A (101) slab of CuAu-type NbIr (11.4 Å thick layer) was studied in SevenNet-l3i5 (machine-learned potential) (remark: doubtful: the cells may differ in a second way, such as a distortion that only some of them made, so their differences needn't come from the stated change), where its surface energy equals 1.5 J/m2.
A (110) slab of Sc2Ag3Ga2 [Cmmm, #65] (12.0 Å thick layer) was studied in HSE06 (remark: doubtful: it includes the strain energy of another functional's geometry), where its surface energy equals 1.1 J/m2.
The (001) surface of AgAl6 [I4/mmm] (13.7 Å film) was studied in r²SCAN, where its surface energy equals 1.2 J/m2.
Within r²SCAN, a (010) slab of Ca3Cu2O5 [Immm, #71] (5.7 Å thick layer) is found to have a surface energy of 1.3 J/m2.